A Zn atom (bonded to 4 O; 2.96 Å from the defect) at interstitial H (charge -1; as a hydroxyl; nearest metals Zn at 2.5 Å, Zn at 2.6 Å, Zn at 3.0 Å, Ga at 3.0 Å and Zn at 3.2 Å) in amorphous GaZnO_x (Ga/Zn = 1/1) was studied in LAK on r2SCAN geometries (remark: such values missed their lab check; a learned potential made the glass; metals trap two of the electrons), where its ⁶⁷Zn quadrupole coupling C_Q (eQV_zz/h) equals 11.8 MHz.
Within LAK on r2SCAN geometries, a Zn atom (bonded to 4 O at 1.90 to 2.01 Å) in amorphous GaZnO_x (Ga/Zn = 1/5) (quenched structure 4, no defects) (remark: such values missed their lab check; a learned potential made the glass; the sign means little, as η is near 1) is found to have a ⁶⁷Zn quadrupole coupling C_Q (eQV_zz/h) of -11.9 MHz.
A Zn atom (bonded to 5 O at 1.93 to 2.45 Å) in amorphous phase of In-Ga-Zn-O with 1:3:6 cation stoichiometry (quenched structure 8, no defects) was studied in LAK on r2SCAN geometries (remark: such values missed their lab check; a learned potential made the glass), where its ⁶⁷Zn quadrupole coupling C_Q (eQV_zz/h) equals 22.8 MHz.
Within r²SCAN, a Zn atom (bonded to 4 O; 3.72 Å from the defect) at interstitial H (charge -1; as H on metal; nearest metals Zn at 2.0 Å, In at 2.0 Å, Zn at 2.0 Å, Zn at 2.3 Å and Zn at 3.1 Å) in amorphous In-Zn oxide (In:Zn = 2:1) (remark: such values missed their lab check; a learned potential made the glass; it may ionize in a larger cell; usually not the lowest form at this charge) is found to have a ⁶⁷Zn quadrupole coupling C_Q (eQV_zz/h) of 20.8 MHz and an asymmetry parameter of the nuclear quadrupole interaction of 0.77.
A Zn atom (bonded to 4 O; 3.60 Å from the defect) at interstitial H (charge -1; as H on metal; nearest metals Zn at 1.7 Å, Zn at 1.7 Å, Zn at 1.9 Å, Zn at 3.1 Å and Zn at 3.2 Å) in amorphous InZnO_x (In/Zn = 1/5) was studied in HSE06 on r2SCAN geometries (remark: such values missed their lab check; a learned potential made the glass; usually not the lowest form at this charge; the sign means little, as η is near 1), where its ⁶⁷Zn quadrupole coupling C_Q (eQV_zz/h) equals -17.3 MHz.